r2SCAN run on a-Ti60Ni40, without spin, neighbours within 0.45 Å of the summed covalent radii (remark: a learned potential made the glass) finished: average first-shell coordination of Ni by Ni = 2.85, partial coordination number of Ti around Ni = 8.04, partial coordination number of Ni around Ti = 5.36, average first-shell coordination of Ti by Ti = 8.82